{"formula": "interstitial N at the coincidence interface of Al3Sc(111) with N-terminated wurtzite AlN(000-1)", "case": "most stable site, one solute atom per 1.16 nm², matched at 4:13 surface cells, rotated by 13.9°, AlN strained by 3.2% and 3.2%", "xc": "r²SCAN", "remark": "an idealized interface, with no sites tried inside the AlN", "shortest N-Al distance from the solute [Å]": 1.85, "shortest N-Sc distance from the solute [Å]": 2.06, "Bader charge of the N solute [e]": -2.26, "Voronoi volume of the N solute [Å³]": 11.6}